First-principles data

| compound | case | method | mean bond length from Mo to Cl [Å] | mean bond length from Mo to oxo [Å] | mean bond length from Mo to hydroxide [Å] | number of hydrogen bonds donated to the outer waters | number of hydrogen bonds accepted from the outer waters |
|---|---|---|---|---|---|---|---|
| [MoOCl2(OH)3]²⁻ dissolved in water | octahedral, doublet | B3LYP-D4/C-PCM with 12 explicit outer waters | 2.626 | 1.704 | 1.989 | 3 | 11 |